DFT-r2SCAN gives a Bi dopant on an In site in cubic indium(III) oxide (lowest-energy structure taken separately for each charge) (remark: its two charges lie on unlike sites or axes; not checked against measurements) a transition level above valence band (+2/+1) of 0.93 eV, a pressure coefficient of the transition level's height above the valence band (+2/+1) of 11 meV/GPa and a pressure coefficient of the transition level's depth below the conduction band (+2/+1) of 23 meV/GPa. DFT-HSE06 gives Ni on Hf's site in monoclinic HfO2 (P21/c) (net spin 1 μB at charge -1 and 2 μB at charge -2) (remark: the spin is unsure) a transition level above valence band (-1/-2) of 1.46 eV and a transition level below conduction band (-1/-2) of 4.26 eV.